First-principles data

K2Si2O5 in I41/a, -2% biaxial strain in the (110) plane by DFT-PBEsol (remark: doubtful) → direction-averaged hole mass m_h (harmonic mean) 5.028 m₀
ordered WS₀.₅Se₁.₅ in P3m1, no. 156, (0001)-plane biaxial strain: -3.6% by rev-vdW-DF2 → direction-averaged hole mass m_h (harmonic mean) 0.684 m₀, elastic strain energy 42.47 meV/atom, mean in-plane stress (negative in compression) -9.990 GPa
YTaBr₂Cl₆ in P1, no. 1, under uniaxial strain of +1% in the [001] direction by PBE+D3(BJ) (remark: doubtful) → direction-averaged hole mass m_h (harmonic mean) 2.479 m₀
ordered Si₀.₅Ge₀.₅Se₀.₅S₁.₅ in P1, no. 1 by DFT-PBEsol (remark: doubtful) → direction-averaged hole mass m_h (harmonic mean) 1.153 m₀